{"formula": "CsSnI2Br perovskite", "sg": "P4/mmm", "xc": "revPBE", "remark": "doubtful: it includes the strain energy of another functional's geometry", "energy of mixing from CsSnI3 and CsSnBr3 in the Pm-3m structure [meV/atom]": 2.992}